Calculated properties

formula; case; theory; remark; result
α-cristobalite SiO₂(101) slab terminated by 4.9 single Si–OH groups per nm² of surface; "etch step (*O)3Zr(OH) + HF(g) + H2O(g) → (*O)3ZrF + H2O(g) + H2O(g) (HF replacing OH, with H2O as the proton's relay; Zr in place of the reacting Si atom), periodic slab with a lateral area of 1.63 nm²"; RPBE//r2SCAN+rVV10; "r2SCAN+rVV10 missed its lab check on barriers; a barrierless path may exist; a higher saddle may lie on the way; the saddle covers only a later part of the step; the saddle may be that of another motion"; "kinetic barrier from the starting point of the reaction pathway 0.30 eV; energy of the transition state with respect to the infinitely separated reactants -1.17 eV; overall activation energy (maximum energy rise from any state to any later state, desorption included) 0.78 eV"
clean (110) surface of InP; "reaction H2S(g) → SH* + H* (dissociative adsorption; SH goes to the In atom and H to the P atom) at two top atoms that surface each other across a trough (bare In and bare P), periodic cell with a 1.47 nm² cross section"; rev-vdW-DF2//r2SCAN+rVV10; r2SCAN+rVV10 missed its lab check on barriers; "activation energy Ea measured from the adsorbed state 0.19 eV; barrier height measured from the separated reactants -0.63 eV; Ea,rev 0.22 eV"
H-terminated Si(001)-(2×1) under −3.0% biaxial strain; reaction H* + H* → H2(g) (recombinative desorption) at the two atoms of one dimer (Si-H and Si-H), 2.22 nm² slab cell; HSE06-D3(BJ)//r2SCAN+rVV10; r2SCAN+rVV10 missed its lab check on barriers; "Ea 2.65 eV; reverse barrier height with respect to the products in their adsorbed state 0.55 eV"
(3 NH₂ + 1 NH₃) per 4 top Al atoms on AlN(0001); reaction N-H* + MoF6 → N-MoF5* + HF, lateral cell area: 1.00 nm²; optB88-vdW//r2SCAN+rVV10; "r2SCAN+rVV10 missed its lab check on barriers; a lower path may exist; a proton moves first, over the path's highest saddle; includes a surface proton's move; other bonds change too; the polar slab has an unscreened field"; activation barrier relative to the adsorbed state 0.43 eV
bixbyite-structure In₂O₃(111) fluorinated to 3.4 F per nm²; ligand transfer F* + SiHCl(CH3)2 → H* + SiFCl(CH3)2, which hands H to a top In atom (originally bonded to 3 O and 3 F), lateral cell area of 1.78 nm²; RPBE//r2SCAN+rVV10; r2SCAN+rVV10 missed its lab check on barriers; "Ea from the adsorbed state 1.08 eV; ETS − E_separated reactants 1.46 eV; energy barrier of the back reaction from the adsorbed products 1.16 eV; overall energy barrier, desorption included (largest energy rise from any state to any later state) 1.46 eV"
bare silicon (001) wafer surface, 2×1 reconstructed; "reaction SnCl2(g) → SnCl2* (addition to dangling bonds; the Sn atom bridges the two sites) at neighbouring atoms of two dimers in one row (bare Ge and bare Ge), 2.36 nm² slab cell"; RPBE//r2SCAN+rVV10; "r2SCAN+rVV10 missed its lab check on barriers; a lower path may exist; other bonds change too; the saddle covers only part of the step; the saddle may be that of another motion"; "Ea from the adsorbed state 0.10 eV; ETS − E(separated reactants) -1.21 eV"
bare Ge(100) with asymmetric dimers in a p(2×2) arrangement; "reaction Hf(NMe2)3* → Hf(NMe2)2* + NMe2* (further dissociation; following Hf(NMe2)4 → Hf(NMe2)3* + NMe2*; the grafted Hf is bonded to three Ge of the surface), 1.28 nm² slab cell"; RPBE//r2SCAN+rVV10; not checked against measurements; "activation barrier from an intermediate 2.36 eV; Ea,rev 0.10 eV"
amorphous Si3N4 with 4.3 NH2 and 4.3 NH per nm²; reaction NH2* + Si(nBu)(OH)3 → C4H11O3Si* + NH3 (Si(nBu)(OH)3 = butyltrihydroxysilane), 1.16 nm² cell; r2SCAN+rVV10; "this method missed its lab check on barriers; its edge-sharing tetrahedra may be unusually reactive; one patch of a glass that a learned potential made; the slab has a lower form"; "activation barrier relative to the adsorbed state 1.10 eV; energy of the transition state with respect to the separated reactants -0.35 eV"
amorphous HfO₂ surface with an OH density of 6.7 nm⁻²; reaction MoCl5 → MoCl4* + Cl*, lateral cell area: 1.19 nm²; rev-vdW-DF2//r2SCAN+rVV10; "r2SCAN+rVV10 missed its lab check on barriers; includes a rearrangement of the surface; one patch of a glass that a learned potential made; other bonds change too"; activation barrier relative to the adsorbed state 0.30 eV
bare InAs(110); reaction SiMe3(NMe2) → SiMe3* + NMe2* (dissociative adsorption), 1.57 nm² cell; RPBE//r2SCAN+rVV10; r2SCAN+rVV10 missed its lab check on barriers; "Ea from the adsorbed state 1.60 eV; ETS − E(separated reactants) 1.91 eV; Ea,rev 0.91 eV; ΔE‡_overall, largest rise from any state to a subsequent one 1.91 eV"
amorphous Al₂O₃ surface with an OH density of 7.2 nm⁻²; "reaction [C4H12NSi]* + Mo(C6H6)2 → [C4H12NSi]Mo(C6H6)* + C6H6 at a full inhibitor layer of bis(dimethylamino)dimethylsilane (bound by SiMe2(NMe2)2 + H* → SiC4H12N* + C2H7N; 1.8 per nm²), lateral cell area: 1.11 nm²"; optB88-vdW//r2SCAN+rVV10; "not checked against measurements; from a constrained structure, not a true saddle; one patch of a glass that a learned potential made; the slab has a lower form; the true top may be higher"; activation barrier relative to the adsorbed state 2.30 eV
disordered RuO₂/Ru(0001) with 3.8 OH nm⁻², a stand-in for ruthenium's native oxide; "reaction Hacac → C5H7O2* + H* (by C-H scission; Hacac = acetylacetone (enol)), lateral cell area: 1.57 nm²"; r2SCAN+rVV10; "this method missed its lab check on barriers; a structure isn't fully relaxed; its electronic state is in doubt; one patch of a glass that a learned potential made; the path was followed in a higher electronic state"; "activation barrier relative to the adsorbed state 1.09 eV; energy of the transition state with respect to the separated reactants -0.33 eV"
bare amorphous InGaZnO4; reaction Ta(NMe2)5 → Ta(NMe2)4* + NMe2* (dissociative adsorption), 1.16 nm² slab cell; RPBE//r2SCAN+rVV10; "r2SCAN+rVV10 missed its lab check on barriers; one patch of a glass that a learned potential made; other bonds change too"; "Ea from the adsorbed state 0.74 eV; ETS − E(separated reactants) 0.86 eV; Ea,rev 1.59 eV; ΔE‡_overall, largest rise from any state to a subsequent one 0.86 eV"
H-covered diamond(111); reaction CH3(g) + H* → CH4(g) (abstraction by a radical) at a surface C atom, 0.88 nm² cell; ωB97M-V//r2SCAN+rVV10 with a CCSD(T) cluster correction; r2SCAN+rVV10 missed its lab check on barriers; "Ea from the adsorbed state 0.55 eV; ETS − E(separated reactants) 0.42 eV; reverse barrier height with respect to the products in their adsorbed state 0.74 eV; overall activation energy, largest rise from any state to a later one, with desorption included 0.55 eV"
OH-functionalized 4H-SiC(0001) with one group on each top-layer Si atom; reaction O-H* + Ru(EtCp)2 → O-Ru(EtCp)* + EtCpH (Ru(EtCp)2 = bis(ethylcyclopentadienyl)ruthenium), lateral cell area: 0.98 nm²; ωB97M-V//r2SCAN+rVV10; "r2SCAN+rVV10 missed its lab check on barriers; a higher saddle may lie on the way; crowded by its periodic images; on the hexagonally stacked one of this polytype's two terraces; the saddle covers only part of the step"; "activation barrier relative to the adsorbed state 2.98 eV; energy of the transition state with respect to the separated reactants 2.09 eV"
bare Ru(0001); "reaction [C2H3O2]* + Hf(NO3)4 → NO3* + [C2H3O2]Hf(NO3)3* at a full inhibitor layer of acetic acid (bound by AcOH → C2H3O2* + ½ H2; 7.6 per nm²), 1.57 nm² cell"; rev-vdW-DF2//r2SCAN+rVV10; "not checked against measurements; an inhibitor lifts off the surface, over an unknown barrier; an unconfirmed saddle; the adsorbed precursor is ionized, so this holds only at about one per cell"; activation barrier relative to the adsorbed state 0.78 eV